Crystal, Symmetry, Functional, Remark, Result, observed
FeScAs2O8, I-4m2, r2SCAN+U, -, B/G ratio 2.28; longitudinal elastic wave velocity (v_l) 7.50 km/s; shear-wave speed c_s 3.95 km/s; mean sound velocity v_m 4.41 km/s; T_Debye 588 K; glass limit of κ_lat 1.7 W/m-K, -
Sn2Se3, Pnma, r2SCAN+rVV10, -, E(VB) − E(VB−1) 0.00 eV, -
Ru2La2Si2C, C2/m, DFT (r2SCAN), -, "optical dielectric constant (real part, 633 nm) 5.8; imaginary part of the dielectric function at 633 nm 15", -
TaAgBaSe4, P2_1/m, r2SCAN + spin-orbit coupling, -, VB spin splitting 0.00 meV; valence-band spin-splitting constant 0.00 eV Å; conduction-band spin splitting Δ_c 0.00 meV; k-linear conduction-band spin-splitting coefficient 0.00 eV Å, -
Fe2MgLa2, Cmmm, DFT (r2SCAN), -, distance between nearest iron atoms 2.50 Å; NN La–Fe separation 3.03 Å; NN Mg–Fe separation 3.09 Å, -
SnSO4, P2_1/c, hybrid DFT (HSE06), -, computed electronic band gap 5.50 eV, -
Na3CmF8, I4/mmm, DFT (r2SCAN), -, 400–700 nm absorption cross section per volume of a sphere in water in the small-particle limit 7.8 μm²/μm³; 700–1350 nm absorption cross section per volume of a sphere in water in the small-particle limit 7.2 μm²/μm³, -
CuCrF5, C2/c, r2SCAN+U, -, electric field gradient V_zz at Cu 25.8 ×10²¹ V/m²; EFG asymmetry (Cu) 0.02; magnitude of e²qQ/h at the Cu site 137 MHz; highest nuclear quadrupole resonance frequency of copper 68.6 MHz; electric field gradient V_zz at Cr 3.25 ×10²¹ V/m²; EFG asymmetry (Cr) 0.80, -
NiKPO4, Pna2_1, r2SCAN+U, -, total magnetic moment per atom 0.00 μ_B/atom, -
AgTa3, Cmmm, DFT (r2SCAN), -, E_form 0.12 eV/atom, -
ZnRu2Nb, Fm-3m, DFT (r2SCAN), -, ⟨V_Bader⟩(Nb) 12.5 Å^3; ⟨V_Bader⟩(Ru) 17.2 Å^3; ⟨V_Bader⟩(Zn) 11.2 Å^3, -
Pt3RhSr2Ge4, P-4m2, DFT (r2SCAN), -, ρλ along the worst axis 86.4 ×10⁻¹⁶ Ω m²; spin polarization P of the electric current 7 %, -
BiAgMg3, P2_1/m, DFT (r2SCAN), -, atomic volume 23.5 Å³ per atom, -
AuPdLa, Cmcm, DFT (r2SCAN), -, ε_2 at 3 eV excluding the intraband (Drude) term 11; ε_2 at 5 eV excluding the intraband (Drude) term 9.2, -
UCsTe2, P6_3/mmc, r2SCAN+rVV10, -, E_form -1.26 eV/atom, -
PdMo5V6, Immm, DFT (r2SCAN), -, n(V 3d) per atom summed over filled states 3.8; occupied V 3d band centre relative to E_F -1.87 eV; n(Mo 4d) per atom summed over filled states 5.4; occupied Mo 4d band centre relative to E_F -2.32 eV; n(Pd 4d) per atom summed over filled states 9.1; occupied Pd 4d band centre relative to E_F -4.29 eV, -
BeOsSi, I4mm, DFT (r2SCAN), -, NN Os–Be separation 2.45 Å; NN Be–Si separation 2.46 Å, -
Rh3Ba2, P-3m1, r2SCAN+rVV10, -, saturation magnetization 0.11 T; spin polarization at E_F -59 %, -
PuLi3N3, I4/mmm, DFT (r2SCAN), -, E_form -0.89 eV/atom, -
CuRbCl3, P6_3/mmc, hybrid DFT (HSE06), -, computed electronic band gap 1.91 eV, -
Rh2CuSn2, Pmma, DFT (r2SCAN), -, modulus of elasticity in shear 43.3 GPa; Young's modulus 119 GPa; Poisson's ratio ν 0.37; ρ 9.82 g/cm^3; bulk modulus B 156 GPa; universal elastic anisotropy index 6.0, -
NiK6Si2O8, P-1, hybrid DFT (HSE06), -, computed electronic band gap 4.44 eV, -
CsCl-type KBr, -, DFT (r2SCAN), -, r2SCAN gap without SOC 4.90 eV, KBr (Fm-3m): band gap = 7.6 eV
Ti4RhAu, P4/mmm, DFT (r2SCAN), -, atomic volume 16.1 Å³ per atom, -
InBi2S4F, C2/m, DFT (r2SCAN), elastically unstable, stiffness coefficient c44 -9.2 GPa; stiffness coefficient c55 19.7 GPa; stiffness coefficient c66 14.3 GPa; stiffness coefficient c15 21.3 GPa; stiffness coefficient c25 1.3 GPa; stiffness coefficient c35 13.5 GPa, -
Fe6LiGe5, R-3m, DFT (r2SCAN), -, colour parameter L* 77; a* (CIELAB colour) -1; CIELAB b* 4; C*_ab 4, -
Tl2CaSnO6, R3, r2SCAN shifted to the HSE06 gap, -, static refractive index n(0) 2.21; high-frequency relative permittivity 4.89; n at 589 nm 2.41; Δn(λ → ∞) 0.088; birefringence at a wavelength of 589 nm 0.067; absorption threshold for vertical transitions at α = 1 μm⁻¹ 2.31 eV, -
Ba3Sb2, R-3c, r2SCAN+rVV10 shifted to the HSE06 gap, -, static refractive index n(0) 2.67; high-frequency relative permittivity 7.10; n at 589 nm 3.93; Δn(λ → ∞) 0.098; birefringence at a wavelength of 589 nm 0.967; absorption threshold for vertical transitions at α = 1 μm⁻¹ 1.68 eV, -
Y5GeBi4, I4/m, r2SCAN+rVV10, -, atomic volume 29.9 Å³ per atom, -
C13H16N2O9, P21, r2SCAN+rVV10, -, mean Bader effective charge Q_B of C 0.76 e; mean Bader effective charge Q_B of H 0.22 e; mean Bader effective charge Q_B of O -1.20 e; mean Bader effective charge Q_B of N -1.30 e, -
MnLiRbBr4, P2_1/m, r2SCAN+U+rVV10, -, energy above the ground-state hull 65 meV atom⁻¹; ρ 3.65 g/cm^3, -
TlCr2SnO8, C2/m, r2SCAN+U, -, DOS at E_F with SOC 0.23 per eV per atom, -